When a neutral vacant Se site (site 1 of 4) in Sb6S2Se4Te3 (space group P1, no. 1) (30-atom cell) is calculated with GW (G0W0 from r2SCAN), the theoretical widest gap near the Fermi level is 0.656 eV and the theoretical gap between filled and empty levels is 0.656 eV.
When a NbRuNiAl(1 1 0) slab (space group F-43m, no. 216) (4.3 Å film) is calculated with HISS (remark: doubtful: it includes the strain energy of another functional's geometry), the surface energy is 2.2 J/m2.
We ran r2SCAN+rVV10 on Mn2PtGe (space group P4/mmm) and found that its density of states within about 0.4 eV of the Fermi level is 0.527 states/eV per atom, its spin polarisation near the Fermi level is 0.28 % and its largest spin moment on one atom is 3.999 μB.
When a nanosheet of Fe2NiTe2 (space group Ibam, no. 72) (1 layer) is calculated with HSE06+D3(BJ), the net magnetic moment is 1.6 μB/atom.
We ran MACE-MPA-0 (machine-learned potential) on Cu8Zn2GaGe (space group P-1, no. 2) and found that its shear modulus (Hill average) is 33.95 GPa, its Young's modulus (Hill average) is 92.82 GPa, its highest zone-centre vibration of the computed cell is 219.2 cm⁻¹, its energy of mixing from Cu4ZnGa and Cu4ZnGe in the C2/m structure is -1.440 meV/atom, its Poisson's ratio (Hill average) is 0.367 and its longitudinal speed of sound in a polycrystal is 4.391 km/s.
When neutral H at an interstitial site in Y2ScGaN4 (space group C2/m, no. 12) (32-atom cell) is calculated with hybrid DFT (HSE06), the theoretical widest gap near the Fermi level is 1.671 eV and the theoretical gap between filled and empty levels is 0.000 eV.
We ran DFT (PBEsol) on the (101) surface of YSc4Pd5 (space group P4/mmm) (13.0 Å film) and found that its density of states within about 0.2 eV of the Fermi level is 0.657 states/eV per atom.
We ran DFT (r2SCAN) on Ge substituting for O (site 3 of 3) in CaV2O6 (space group C2/m) (1 in 18) and found that its net spin moment of the cell is 4 μB.